Computed values

Crystal, Space group, Case, Functional, Remark, Formation enthalpy [eV/atom]
ZnIn2SnN4, Pm, -, DFT (LDA), -, -0.19
Sb2Ga2P3As, P3m1, -, DFT (LDA), doubtful: it includes the strain energy of another functional's geometry, 0.06
Au2HgSiSeTe3, P1, -, hybrid DFT (HSE06), doubtful: it includes the strain energy of another functional's geometry, -0.09
TaNbWS6, Cm, -, DFT (LDA), -, -1.14
Pb3SnSeTe2S, Fmm2, -, PET-OMat-S (machine-learned potential), -, -0.43
Ti5Ir3, Im-3m, -, PET-OMat-S (machine-learned potential), -, -0.76
MoReS2Te2, P-6m2, -, DFT (LDA), doubtful: it includes the strain energy of another functional's geometry, -0.33
HfZrTiSiO8, I-4, -, AM05, doubtful: it includes the strain energy of another functional's geometry, -3.15
LiC2Se2, C2/m, -, DFT (LDA), -, 0.18
HfZr2Pt4Ge2Si2, Immm, -, DFT (LDA), doubtful: it includes the strain energy of another functional's geometry, -0.96
Ga4TeSeS2, P1, -, rev-vdW-DF2, -, -0.56
TaI3Br, C2/m, -, SCAN, doubtful: it includes the strain energy of another functional's geometry, -0.75
RbKAuP, P21/m, -, DFT (r2SCAN), -, -0.58
Li2CdPbO4, P2/m, -, DFT-PBEsol, doubtful: it relaxed to a cell whose proportions differ from the given one's by over 8%, -1.38
TiNb3C2P2, P3m1, -, AM05, -, -0.92
Sr2AuIn, Amm2, -, DFT (r2SCAN), -, -0.62
CuZn5O6, P3m1, -, LAK, doubtful: it includes the strain energy of another functional's geometry, -1.61
Mg2Zn2CdSe4Te, Cm, "ordering with Cm symmetry, 47% of pairs unlike", DFT (LDA), doubtful: it includes the strain energy of another functional's geometry, -0.72
Mg2Zn2Se3Te, P3m1, -, WC, doubtful: it includes the strain energy of another functional's geometry, -0.80
Ti2PdSb3, P-4m2, -, DFT-PBEsol, -, -0.46
CsRbAgBi, P21/m, -, optB88-vdW, -, -0.46
InBiSi2O7, C2, -, hybrid DFT (HSE06), -, -2.28
Hf2SSeTe2, Pmm2, -, DFT-PBEsol, -, -0.94
RePd5Sn, P4/mmm, -, PET-OMat-S (machine-learned potential), -, -0.06